Simulation summary

DFT-PBEsol predicts that orthorhombic Ca3RhCu in No. 59 has a volume per atom of 24.4 Å^3/atom.
vdW-DF3-opt2 predicts that a (110) slab of cubic Co2ZnSi in No. 225 (film thickness 3.9 Å) (remark: doubtful: the average over energy may be far from the value at the Fermi level itself, and can even change the other way) has a density of states within about 0.2 eV of the Fermi energy of 1.383 states/eV per atom.
rev-vdW-DF2 gives a (10-10) slab of hexagonal Mg2Si (magnesium silicide) in No. 189 (film thickness 12.2 Å) a theoretical band gap Eg of 0.00 eV. When bulk Mg2Si (cubic, Fm-3m) is measured, the band gap is 0.77 eV.
DFT-r2SCAN predicts that trigonal CsTlTe in No. 156 has a volume per atom of 46.2 Å^3/atom.
DFT-HSE06 predicts that the (100) surface of CdSnZn2Te4 in I-4 (16.3 Å film) has a theoretical lowest direct band-gap energy E_dir of 1.471 eV.
TASK predicts that Al substituting for Ge (Al(Ge)) in rhombohedral GeSi6 in No. 166 (substitution level 1/8) (remark: doubtful: the moment doesn't fit the electron count, so bands are partly filled on this k-mesh) has a net spin magnetization integrated over the cell of 0.555 Bohr magnetons and a maximum site-projected spin moment of 0.037 Bohr magnetons.
DFT-r2SCAN gives a neutral Ge vacancy defect (Vac(Ge)) (site 2 of 4) in monoclinic Ge4Si11C in No. 8 (32-site supercell) a mean outward relaxation of the nearest neighbours around the defect of -0.402 angstrom and a largest displacement of a host atom of 1.132 angstrom.
HSE03 gives Pt substituting for Ag in La6AgGa in C2/m (1 in 4) a density of states within about 0.4 eV of the Fermi energy of 1.092 states/eV per atom.
WC gives cubic Zr2Ir6B in No. 225 a density of states within about 0.4 eV of the Fermi energy of 0.388 states/eV per atom.
DFT-r2SCAN predicts that a (10-10) slab of wurtzite indium(III) nitride in No. 186 (film thickness 9.2 Å) has a mean nearest-neighbour distance of 2.099 angstrom, a height difference between the highest and lowest nuclei in the film of 7.177 angstrom and a shortest interatomic distance d_min of 2.045 angstrom.
DFT-HSE06 predicts that a (010) slab of monoclinic YScMn2CSi2 in No. 8 (film thickness 3.7 Å) has a net spin moment of 1.16 μB/atom.
BEEF-vdW gives neutral antisite Al on the Cu sublattice (Al(Cu)) (11-fold site) in hexagonal TiCu3Al2 in No. 194 (48-site supercell, all Δμ = 0 relative to the elemental phases) (remark: doubtful: it includes the strain energy of another functional's geometry) an energy of formation of 0.35 eV.